revPBE run on BaLaInO4 (space group I4mm) (remark: doubtful: it includes the strain energy of another functional's geometry) finished: E_f = -2.32 eV per atom